Within r2SCAN, the (10-10) surface of Ni2In3 in P-3m1 (no spin) is found to have a WF of 4.35 eV. Within r²SCAN+rVV10, the (001) NbS$_{3}$ surface in P2$_{1}$/m is found to have a WF of 4.62 eV. Within r2SCAN, the (211) YB$_{6}$ surface in Pm$\bar{3}$m is found to have a WF of 4.42 eV. Experiment gives YB6 (Pm-3m) a work function of 2.22 eV (extrapolated to 0 K; increases linearly with temperature, thermionic emission). Within r2SCAN, the (120) W$_{2}$NbB surface in P4$_{2}$/n is found to have a WF of 3.86 eV. The (010) surface of Ni8Zn2N3 in Cmmm (no spin) was studied in r2SCAN, where its WF equals 4.96 eV. the (105) TiCrN$_{2}$ surface in I4$_{1}$/amd was studied in r2SCAN, where its WF equals 3.32 eV. the (221) Heusler SnTiRh$_{2}$ surface was studied in r2SCAN, where its WF equals 3.89 eV. Within PBEsol, the (0001) Mo$_{2}$Ti$_{3}$B$_{4}$C$_{4}$ surface in R$\bar{3}$m is found to have a WF of 6.29 eV. Within r²SCAN+D4, the (0001) WTaSe$_{4}$ surface in P$\bar{3}$m1 is found to have a WF of 4.63 eV. the (211) Heusler InAg$_{2}$Sc surface was studied in r2SCAN, where its WF equals 3.93 eV. the (0001) Zr$_{8}$Cu$_{3}$N$_{12}$ surface in R$\bar{3}$m was studied in r2SCAN, where its WF equals 5.36 eV. Within r2SCAN, the (100) Re$_{2}$La$_{2}$O surface in Fd$\bar{3}$m is found to have a WF of 3.41 eV. The (310) surface of Sc2Os in I4/mcm was studied in r2SCAN, where its WF equals 3.19 eV. the (111) Gd$_{2}$B$_{5}$ surface in P2$_{1}$/c was studied in r2SCAN, where its WF equals 2.64 eV. Within r²SCAN+rVV10, the (231) SnGe$_{4}$ surface in I4$_{1}$/a is found to have a WF of 4.87 eV. The (001) surface of Tb5NiBi2 in Pnma was studied in r2SCAN, where its WF equals 2.98 eV. Within PBEsol, the (10-10) surface of TaNi2Be in P63/mmc (no spin) is found to have a WF of 4.44 eV. the TlZr2AsSe2 (0001) surface in P-6m2 was studied in r²SCAN+rVV10, where its WF equals 2.91 eV. the (001) Nb$_{5}$Zr$_{2}$Rb$_{2}$O$_{10}$ surface in I4/mmm was studied in r2SCAN, where its WF equals 1.39 eV. The (001) surface of Rb3GdHf2O4N2 in C2/m was studied in r2SCAN, where its WF equals 1.61 eV. Within r2SCAN, the (10$\bar{1}$2) Ti$_{3}$Sc$_{2}$Ge$_{3}$ surface in P6$_{3}$/mcm is found to have a WF of 3.77 eV. the (001) AlTcTi$_{2}$ surface in Pmma was studied in PBEsol, where its WF equals 4.49 eV. Within r2SCAN, the (101) surface of V6ReFe in I4/mmm is found to have a WF of 4.13 eV. the (151) C49 TiSi$_{2}$ surface was studied in r2SCAN, where its WF equals 4.38 eV. Experiment gives TiSi2 (Fddd) a work function of 3.95 eV. Within r2SCAN, the (110) Rh$_{2}$NiScB surface in P4/mmm (spin-restricted) is found to have a WF of 3.84 eV. The (11-22) surface of Bi3OTe3 in P63/m was studied in r²SCAN+rVV10, where its WF equals 4.00 eV. Within r2SCAN, the (100) Y$_{4}$ON$_{3}$ surface in I4/mmm is found to have a WF of 1.51 eV. the (0001) Al$_{2}$HgS$_{3}$ surface in P$\bar{3}$m1 was studied in r2SCAN, where its WF equals 7.57 eV. the (101) Ni$_{2}$KP$_{4}$ surface in I4/mmm (spin-restricted) was studied in PBEsol, where its WF equals 3.13 eV. Within r2SCAN, the (001) AlCoLa surface in P4/nmm is found to have a WF of 2.41 eV. The (001) surface of TiTa2Nb2Ni14Te in P-4m2 (no spin) was studied in r2SCAN, where its WF equals 4.26 eV. Within r2SCAN, the (0001) surface of TiRuB3 in R-3m is found to have a WF of 4.86 eV.